ordered FeAs0.5Sb0.5 [Amm2, #38] | PET-OMat-S (machine-learned potential) | wavenumber of the lowest-lying optical phonon at the Brillouin zone centre (negative if imaginary): 46.05 cm⁻¹
ordered Sn0.25Si0.75 [Fmm2, #42] | DFT (PBEsol) | wavenumber of the lowest-lying optical phonon at the Brillouin zone centre (negative if imaginary): 88.38 cm⁻¹